First-principles data

[DFT-HSE06] beta-SiC, Cu on the Si site, 3C polytype, charge +1, spin 1, about C3v symmetry, nucleus: Cu with 4 C at 2.00 to 2.03 Å, part of the defect and with the most spin (remark: transition-metal guests' couplings missed their lab check; the orbital term is left out, and may be large): dipolar ⁶³Cu hyperfine coupling A_dip (A∥ = A_iso + 2A_dip) = -55.5 MHz
[DFT-HSE06] monoclinic HfO2 (P2_1/c, no. 14), Sn-Cu pair (Sn_Hf–Cu_i), charge 0, spin 1/2, about C1 symmetry, nucleus: Cu with 3 O at 1.97 to 2.03 Å, 1 Sn at 2.45 Å and 2 Hf at 2.75 Å, part of the defect, 2.45 Å from the atom with the most spin (remark: transition-metal guests' couplings missed their lab check; this charge is never the stable one; the orbital term is left out, and may be large): dipolar ⁶³Cu hyperfine coupling A_dip (A∥ = A_iso + 2A_dip) = 33.1 MHz
[r²SCAN on HSE06 geometries] wurtzite ZnO, Cu-Li pair (Cu_Zn–Li_i), charge +1, spin 1/2, about C1 symmetry, nucleus: Cu with 4 O at 1.87 to 2.29 Å and 1 Li at 2.41 Å, part of the defect and with the most spin (remark: transition-metal guests' couplings missed their lab check; the orbital term is left out, and may be large): dipolar ⁶³Cu hyperfine coupling A_dip (A∥ = A_iso + 2A_dip) = -224 MHz